optB88-vdW//r2SCAN+rVV10 predicts that the reaction O-H* + Ru(tmm)(CO)3 → O-Ru(CO)3(tmm·H)* (Ru(tmm)(CO)3 = tricarbonyl(trimethylenemethane)ruthenium) at a full inhibitor layer of pivalic acid (bound by tBuCOOH + OH* → C5H9O2* + H2O; 0.7 per nm²) on methylated amorphous SiO2 (a model of SiOCH), with 2.8 Si-CH3 and 1.4 OH per nm² (1.45 nm² cell) (remark: not checked against measurements; one patch of a glass that a learned potential made; the slab may have a lower form) has an ETS relative to the separated reactants of 0.65 eV, a surface reaction barrier starting from the adsorbed state of 1.40 eV, a change in transition-state energy due to the inhibitor (inhibited − uninhibited, most favorable site on each) of 0.42 eV and a ΔEr for forming the adsorbed products from the non-interacting reactants of -0.39 eV.